{"compound": "4-atom Sb cluster on the bare TiN(100) surface", "system": "most stable configuration found, no reaction with the surface", "method": "PBEsol", "remark": "the same calculation in r2SCAN+rVV10 missed its lab check", "energy released per atom when isolated adatoms aggregate into the cluster (positive if exothermic) [eV]": 0.24, "energy cost of splitting off one atom as an isolated adatom [eV]": 0.54, "per-atom atomisation energy of the adsorbed cluster into gas-phase atoms, leaving the clean slab [eV]": 3.04, "binding energy relative to separate adsorbed clusters of 2 and 2 atoms (positive if bound) [eV]": 1.56}
{"compound": "a 2-atom Cu cluster on bare wurtzite ZnO(10-10)", "system": "lowest form found, unreacted with the surface", "method": "rev-vdW-DF2", "remark": "the same calculation in r2SCAN+rVV10 missed its lab check", "energy released per atom when isolated adatoms aggregate into the cluster (positive if exothermic) [eV]": 0.59, "energy cost of splitting off one atom as an isolated adatom [eV]": 1.17, "formation energy per atom relative to the bulk metal [eV]": 1.22, "per-atom atomisation energy of the adsorbed cluster into gas-phase atoms, leaving the clean slab [eV]": 2.38}
{"compound": "a 6-atom Rh cluster on bare cubic TaN(100), distorted", "system": "lowest form found, unreacted with the surface", "method": "RPBE", "remark": "the same calculation in r2SCAN+rVV10 missed its lab check; rests on an intact structure that is metastable against reacting with the surface; a soft, vacancy-free slab, unlike the real crystal", "energy released per atom when isolated adatoms aggregate into the cluster (positive if exothermic) [eV]": 0.60, "formation energy per atom relative to the bulk metal [eV]": 0.54, "per-atom atomisation energy of the adsorbed cluster into gas-phase atoms, leaving the clean slab [eV]": 4.45}
{"compound": "Cu_4 on low-temperature (α) cristobalite SiO2(101), 4.9 Cl·nm⁻²", "system": "most stable configuration found, no reaction with the surface", "method": "rev-vdW-DF2", "remark": "the same calculation in r2SCAN+rVV10 missed its lab check; rests on an intact structure that is metastable against reacting with the surface; the flat form isn't level", "energy released per atom when isolated adatoms aggregate into the cluster (positive if exothermic) [eV]": 1.59, "energy cost of splitting off one atom as an isolated adatom [eV]": 2.43, "formation energy per atom relative to the bulk metal [eV]": 1.82, "per-atom atomisation energy of the adsorbed cluster into gas-phase atoms, leaving the clean slab [eV]": 1.77, "binding energy relative to separate adsorbed clusters of 2 and 2 atoms (positive if bound) [eV]": 1.31}
{"compound": "W(110)-supported Bi5 cluster", "system": "most stable configuration found, no reaction with the surface", "method": "r2SCAN+rVV10", "remark": "this method missed its lab check", "energy released per atom when isolated adatoms aggregate into the cluster (positive if exothermic) [eV]": -0.08, "per-atom atomisation energy of the adsorbed cluster into gas-phase atoms, leaving the clean slab [eV]": 4.36, "binding energy relative to separate adsorbed clusters of 3 and 2 atoms (positive if bound) [eV]": 0.01}
{"compound": "Pd ad-cluster of 2 atoms on Si(111) with full H termination, one H to each top Si atom", "system": "lowest-energy isomer located, incl. any surface reaction", "method": "r2SCAN+rVV10", "remark": "this method missed its lab check; it reacts with the surface, and a lower structure may well be missing", "energy released per atom when isolated adatoms aggregate into the cluster (positive if exothermic) [eV]": 0.07, "per-atom atomisation energy of the adsorbed cluster into gas-phase atoms, leaving the clean slab [eV]": 3.60}
{"compound": "a 5-atom Ti cluster on bare β-Mo2N(001)", "system": "lowest form found, unreacted with the surface", "method": "RPBE", "remark": "the same calculation in r2SCAN+rVV10 missed its lab check; rests on an intact structure that is metastable against reacting with the surface", "energy released per atom when isolated adatoms aggregate into the cluster (positive if exothermic) [eV]": 0.63, "energy cost of splitting off one atom as an isolated adatom [eV]": 0.53, "formation energy per atom relative to the bulk metal [eV]": 0.34, "per-atom atomisation energy of the adsorbed cluster into gas-phase atoms, leaving the clean slab [eV]": 4.47, "binding energy relative to separate adsorbed clusters of 3 and 2 atoms (positive if bound) [eV]": 1.21}
{"compound": "Mo(110)-supported Ta2 cluster", "system": "most stable configuration found, no reaction with the surface", "method": "RPBE", "remark": "the same calculation in r2SCAN+rVV10 missed its lab check", "energy released per atom when isolated adatoms aggregate into the cluster (positive if exothermic) [eV]": 0.27, "energy cost of splitting off one atom as an isolated adatom [eV]": 0.53, "formation energy per atom relative to the bulk metal [eV]": 0.80, "per-atom atomisation energy of the adsorbed cluster into gas-phase atoms, leaving the clean slab [eV]": 6.68}